{"compound": "hydroxylated (101) face of α-cristobalite SiO2 with 4.9 OH nm⁻² present as single silanols", "system": "band of the Hf-O stretch of O bonded to Ge and Hf (mixed with the skeletal bend at Ge bonded to four O; one mode per cell) at the reacting site after the step Ge-O-H* + Hf(NMe2)4 → Ge-O-Hf(NMe2)3* + HNMe2 (earlier: GeCl4 binds at O-H and loses Cl as HCl, then H2O replaces the grafted group's Cl with OH, releasing HCl (three times)), 1.6 nm² per periodic cell", "method": "rev-vdW-DF2", "remark": "such values missed their lab check in r2SCAN+rVV10; the product may have lower forms; less sure, as it couples to atoms that were held", "harmonic wavenumber [cm-1]": 469}
{"compound": "gaseous SiCl2I2", "method": "ωB97X-D3(BJ)", "dipole moment [D]": 0.53}
{"compound": "perovskite BaTiO3 with 1 In for Ti and 1 Nb for Ti in 8 formula units", "system": "lowest arrangement found, stress-free, space group Cm", "method": "r2SCAN+rVV10", "remark": "not checked against measurements", "effective coordination number of Ti": 4.9, "largest displacement of Ti from its ideal site [Å]": 0.21, "mean bond length of Nb [Å]": 1.984, "shortest bond of Nb [Å]": 1.930, "effective coordination number of Nb": 5.8, "largest displacement of Nb from its ideal site [Å]": 0.09}
{"compound": "niobium cluster (n = 2) on a monolayer MoTe2 support", "system": "lowest-energy geometry found, no chemical reaction with the support", "method": "HSE06+D3(BJ)//r2SCAN+rVV10", "remark": "the same calculation in r2SCAN+rVV10 missed its lab check; rests on an intact structure that is metastable against reacting with the surface; the flat form isn't level", "binding energy per atom against isolated adatoms (positive if bound) [eV]": 0.66, "energy to detach one atom as an isolated adatom [eV]": 1.33, "binding energy per atom against free atoms (positive if bound) [eV]": 3.14}
{"compound": "gaseous BeCl", "system": "name: beryllium monochloride", "method": "binary-encounter-Bethe (BEB) theory on G0W0 levels//ωB97X-D3(BJ)", "remark": "not checked against measurements", "total electron-impact ionization cross section at 10 eV [Å²]": 0.152, "total electron-impact ionization cross section at 12 eV [Å²]": 0.413, "total electron-impact ionization cross section at 15 eV [Å²]": 1.24, "total electron-impact ionization cross section at 20 eV [Å²]": 2.70, "total electron-impact ionization cross section at 30 eV [Å²]": 4.38, "total electron-impact ionization cross section at 50 eV [Å²]": 5.48}
{"compound": "dissociation of adsorbed CH3OH to adsorbed CH3 and OH on the Ru(0001) surface with PF3 preadsorbed at a coverage of 2.9 nm⁻²", "system": "slab cell with a surface area of 1.02 nm²", "method": "RPBE//rev-vdW-DF2", "remark": "the program warned about an electronic state", "activation barrier from the adsorbed reactant [eV]": 1.89, "reverse activation barrier from the separately adsorbed products [eV]": 2.27, "energy of the transition state relative to the gas-phase reactant [eV]": 1.69, "energy of the transition state less that on the clean surface, both relative to the gas [eV]": -0.01}
{"compound": "CoYSi2", "space_group": "Cmcm", "system": "single-crystalline, specularity parameter p = 0, average over crystal orientations", "method": "RPBE + a Boltzmann size-effect model", "remark": "not checked against measurements; its bulk resistivity comes from a calculation that missed its lab check", "thin-film resistivity at 295 K (5 nm thick) [μΩ cm]": 58.3, "thin-film resistivity at 295 K (10 nm thick) [μΩ cm]": 48.6, "thin-film resistivity at 295 K (20 nm thick) [μΩ cm]": 43.8, "thin-film resistivity at 295 K (50 nm thick) [μΩ cm]": 41.1}
{"compound": "reaction Sc(Me-amd)Cp2* → Sc(CH3NC(CH3)NCH2)Cp2* + H* on Al/Sc-terminated Al3Sc(111) precovered with 2.0 Me-amd per nm²", "system": "2.03 nm² cell, Me-amd: N,N'-dimethylacetamidinate", "method": "optB88-vdW//rev-vdW-DF2", "remark": "the same calculation in rev-vdW-DF2 missed its lab check on clean surfaces' barriers; it binds differently on the clean surface", "energy of the transition state less that on the clean surface, both relative to the gas [eV]": 0.16}
{"compound": "clean (111) surface of platinum", "system": "surface Pt atom (bonded to 9 Pt, and to Cl of the adsorbate; level with the adsorbate-free surface's top heavy atom; one of 3 alike) beside the adsorbed product of the step SiCl4 → SiCl3* + Cl*, surface coverage 0.94 nm⁻²", "method": "r2SCAN+rVV10", "remark": "the program warned about the relaxation's electronic state; the product may have lower forms", "shortest bond length Pt-Pt [Å]": 2.68, "longest bond length Pt-Pt [Å]": 2.98, "bond length Pt-Cl (to the adsorbate) [Å]": 2.47}
{"compound": "H_i in a-In-Si-O (In:Si = 5:1)", "method": "HSE06 (relaxed in HSE06)", "remark": "a learned potential made the glass; not checked against measurements; only 6 of 18 sites gave a value; in r2SCAN it would probably ionise first at some sites; a larger cell would probably lower r2SCAN's barrier at some sites", "standard deviation over sites of the lowest single-hop barrier (charge -1, from H on metal to a hydroxyl) [eV]": 0.41}
{"compound": "wurtzite AlN:Si with 6.25% cation-site substitution and 2.08% of cation sites vacant for charge compensation", "system": "biaxially strained (-3%) (0001) film, single Al44Si3N48 SQS, coherent polarization reversal through the layered hexagonal phase", "method": "PBEsol", "remark": "not checked against measurements", "switching barrier [meV per formula unit]": 599.9, "energy of the reversed state relative to the start, with the dopants left in place [meV per formula unit]": -0.2, "spontaneous polarization (half the charge switched along c) [μC/cm²]": 150.7}
{"compound": "overall reaction WBr5(g) + (5/3) (CH3)2NNH2(g) → W(s) + (5/3) CH3NCH2(g) + (5/6) N2(g) + 5 HBr(g)", "method": "optB88-vdW//rev-vdW-DF2", "remark": "this method missed its lab check, putting depositions too far uphill", "electronic reaction energy [eV]": 2.04, "reaction free energy with each gas at 1 bar (200 °C) [eV]": -1.97, "reaction free energy with each gas at 1 bar (300 °C) [eV]": -2.65, "reaction free energy with each gas at 1 bar (400 °C) [eV]": -3.33}
{"compound": "monoclinic ZrO2", "space_group": "P2_1/c", "system": "Pb_Zr, charge -1, spin 1/2, about C1 symmetry, nucleus: Pb with 7 O at 2.17 to 2.48 Å, part of the defect and with the most spin", "method": "PBEsol on HSE06 geometries", "remark": "this charge is never the stable one; the isotropic part lacks core polarization", "isotropic ²⁰⁷Pb hyperfine coupling a [MHz]": 36098, "axial ²⁰⁷Pb hyperfine coupling b (A∥ = a + 2b) [MHz]": 19.0}
{"compound": "fluorinated monoclinic HfO2(001) surface with 7.6 bridging F atoms per nm²", "system": "surface Hf atom (bonded to 4 O and 2 F, and to P of the adsorbate; 1.0 Å below the adsorbate-free surface's top heavy atom) beside intact adsorbed PH3, surface coverage 0.95 nm⁻²", "method": "r2SCAN ΔSCF on r2SCAN+rVV10 geometries", "remark": "its lab check passed, but had no case like this; one of several forms of this termination; the surface is metastable, as it has a lower form; less sure for a transition metal in a compound", "core-level Hf 4f7/2 binding-energy shift (relative to the substrate's own line) [eV]": 0.01, "initial-state part of the Hf 4f7/2 shift (relative to the substrate's own line) [eV]": -0.20, "final-state (screening) part of the Hf 4f7/2 shift (relative to the substrate's own line) [eV]": 0.21}
{"compound": "cubic Y2O3", "space_group": "Ia-3", "system": "Al on Y's site next to interstitial O, charge +2, on the Y site with 6 O at 2.25 to 2.33 Å", "method": "r2SCAN", "remark": "such values missed their lab check, which had only other elements", "initial-state Y 3d binding-energy shift from the perfect crystal (mean over 2 atoms 3.5 Å from the defect's centre) [eV]": 0.89, "initial-state Y 3d binding-energy shift from the perfect crystal (mean over 2 atoms 3.6 Å from the defect's centre) [eV]": 0.39, "initial-state Y 3d binding-energy shift from the perfect crystal (one atom 3.8 Å from the defect's centre, the lower in value of 2 sorts there) [eV]": 0.51, "initial-state Y 3d binding-energy shift from the perfect crystal (mean over 2 atoms 3.8 Å from the defect's centre, the higher in value of 2 sorts there) [eV]": 0.61, "initial-state Y 3d binding-energy shift from the perfect crystal (one atom 3.9 Å from the defect's centre) [eV]": 0.47, "initial-state Y 3d binding-energy shift from the perfect crystal (one atom 4.2 Å from the defect's centre) [eV]": 0.65}
{"compound": "single W interstitial in amorphous SiOₓ, x = 1.5", "system": "in the 0 charge state, mean over the most stable site of each cell", "method": "HSE06 on r2SCAN geometries", "remark": "not checked against measurements; the glass is a bond-switching model", "solution energy (against a free W atom) [eV]": -3.25}